Calculated properties

crystal & symmetry & system & theory & remark & activation energy for Ta-vacancy-mediated diffusion at equilibrium under Ta-rich conditions, referenced to the most stable site [eV] & equilibrium E$_{a}$ for Ta-vacancy-assisted diffusion from the ground-state site, Si-rich [eV] \\
\hline
hexagonal TaSi$_{2}$ & P6$_{2}$22 & Cr dissolved, element-rich limits at μ$_{i}$ = μ$_{i}$(pure element) or where a vacancy formation energy reaches zero, other compounds neglected & RPBE on r²SCAN geometries & the same calculation in r2SCAN missed its lab check; this route is in doubt & 8.38 & 6.88 \\